When silver(I) hexafluoroarsenate (R-3) is calculated with r2SCAN+U, the net magnetic moment μ is 0.00 μ_B/atom.
We ran r²SCAN on V2LiS4 (C2/m) (remark: the magnetic order is undecided) and found that its largest atomic magnetic moment is 1.39 μB, its saturation magnetisation μ_0M_s is 0.29 T, its abs((N_↑ − N_↓)/(N_↑ + N_↓)) at EF is 100 % and its energy gain of the FM state over the most stable alternative spin configuration is 3 meV per magnetic atom.